DFT results

Q: What does PET-OMat-S (machine-learned potential) give for a (001)-oriented surface of tetragonal Ir1 O2 (space group No. 136) (film thickness 4.8 Å)?
A: The surface formation energy is 2.45 J/m2.

Q: What does r²SCAN+rVV10 give for a neutral vacant Cu site (Va_Cu) (site 2 of 2) in enargite-type Cu3PS4 (32-atom supercell, elemental reference states)?
A: The formation enthalpy is 0.54 eV.

Q: What does HSE give for K2TaNbO6 (space group Pm) (remark: doubtful: the cell's symmetry or starting geometry may have kept it from a lower structure)?
A: The computed largest energy gap near the Fermi level is 3.124 eV and the computed HOMO-LUMO gap is 3.124 eV.
When KTa0.5Nb0.5O3 (alloy) is measured, the band gap is 3.6 eV.

Task: estimate the GGA-PBEsol result for monoclinic Ge1 N8 Si5 (space group No. 6).
Answer: enthalpy of mixing ΔH_mix from the P63/m end members Si3N4 and Ge3N4 9.619 meV atom⁻¹

Q: What does PBEsol+D3(BJ) give for monoclinic Al1 As1 Ga1 P1 (space group No. 8)?
A: The computed bandgap energy is 1.22 eV.

Q: What does PBE+D3(BJ) give for LaGaTe3 (space group P3m1)?
A: The cell parameter a is 4.413 Å, the unit cell dimension c is 10.20 Å, the theoretical density is 5.710 g/cm³, the average nearest-neighbour interatomic distance is 2.845 Å and the average interlayer spacing is 10.20 Å.
Experimentally, LaGaTe3 (hexagonal) has a density of 6.41 g/cm³ (X-ray density).

Task: estimate the r²SCAN+D3(BJ)-ATM result for a neutral Al antisite on the Zr site (Al_Zr) in tetragonal ZrAl3 (periodic cell with 40 atoms).
Answer: density of electronic states g(E) within roughly 0.4 eV on either side of the Fermi level 0.299 states/eV per atom

Task: estimate the r²SCAN+rVV10 result for a 2D slab of monoclinic Pt1 S1 Se3 Sn1 (space group No. 6) (2-layer) (remark: doubtful).
Answer: ionisation energy 5.53 eV

Task: estimate the GGA-PBEsol result for a (100)-oriented surface of tetragonal Al1 Br1 N2 Sn1 (space group No. 119) (film thickness 5.5 Å).
Answer: surface formation energy 0.98 J/m2

Q: What does PET-MAD-S 1.6+D3(BJ) (machine-learned potential) give for a 2D slab of monoclinic Mo1 S4 W1 (space group No. 12) (2-layer)?
A: The cleavage energy E_cl is 0.52 J/m2.

Q: What does r²SCAN give for a neutral vacant S site (Va_S) in monoclinic Ba1 S2 (space group No. 15) (periodic cell with 24 atoms)?
A: The mean outward NN displacement Δr around the defect is -0.506 Å and the max. displacement of host atoms is 0.509 Å.

Task: estimate the GGA-PBE result for cubic Ge1 Ru1 (space group No. 221).
Answer: V/N 14.0 Å3/atom

Task: estimate the r²SCAN+D3(BJ) result for a neutral Nb antisite on the Ti site (Nb_Ti) in hexagonal Nb1 S4 Ti1 (space group No. 187) (periodic cell with 24 atoms).
Answer: mean outward NN displacement Δr around the defect 0.021 Å

Task: estimate the r²SCAN+rVV10 result for a (110)-oriented surface of Heusler ZrCo2Sn (space group No. 225) (film thickness 4.4 Å).
Answer: magnetization M 0.24 μB per atom

Q: What does vdW-DF-C09 give for monoclinic Al1 Ni1 (space group No. 12)?
A: The density of electronic states g(E) within roughly 0.2 eV on either side of the Fermi level is 0.518 states/eV per atom.

Q: What does r²SCAN+rVV10 give for a (010)-oriented surface of orthorhombic Mo2 Nb1 Ti1 (space group No. 44) (film thickness 6.6 Å) (remark: doubtful: it includes the strain energy of another functional's geometry)?
A: The surface formation energy is 2.90 J/m2.

Task: estimate the PBE+D3(BJ) result for a (11-20)-oriented surface of trigonal Cd1 S4 Zn3 (space group No. 156) (film thickness 3.9 Å).
Answer: ionisation energy 6.07 eV

Q: What does HSE06@PBE give for MgZnTe2 (space group P3m1)?
A: The computed minimum direct band gap is 2.142 eV.

Q: What does DFT-LDA give for a neutral Al vacancy (site 1 of 3) in Al3B5N8 (space group Cm) (32-atom cell, from the pure elements) (remark: doubtful: it includes the strain energy of another functional's geometry)?
A: The formation enthalpy is 7.43 eV.

Q: What does GFN1-xTB (tight binding) give for ZrTiS4 (space group P21/m) (remark: doubtful: it relaxed to a cell whose proportions differ from the given one's by over 8%)?
A: The computed largest energy gap near the Fermi level is 0.395 eV and the computed HOMO-LUMO gap is 0.395 eV.

Q: What does r²SCAN give for the (11-20) surface of AlBN2 (space group P3m1) (7.1 Å film)?
A: The surface formation energy is 1.20 J/m2.

Q: What does GGA-PBEsol give for a (110)-oriented surface of CuAu-type NaBi (film thickness 4.8 Å)?
A: The surface formation energy is 0.29 J/m2.

Task: estimate the r²SCAN result for Al-site Ge (Ge_Al) in rhombohedral Al1 Be2 Ga1 Ir4 (space group No. 166) (sublattice concentration 1/4) (remark: doubtful: the average over energy may be far from the value at the Fermi level itself, and can even change the other way).
Answer: density of electronic states g(E) within roughly 0.4 eV on either side of the Fermi level 0.212 states/eV per atom

Task: estimate the PET-OMat-S (machine-learned potential) result for monoclinic Mo1 Ni2 Si8 Ti4 W1 (space group No. 8).
Answer: V/N 14.3 Å3/atom